First-principles data

Task: estimate the PBEsol result for CdGeP₂ chalcopyrite (ε = -1.5% along [001], all other strain components zero) (remark: without LO-TO splitting).
Answer: top zone-centre optical mode 387 1/cm

Q: What does r²SCAN+D3(BJ) give for Ga5Al3TeSe7 (P3m1)?
A: The hole effective mass (harmonic mean over directions) is 0.280 m_e.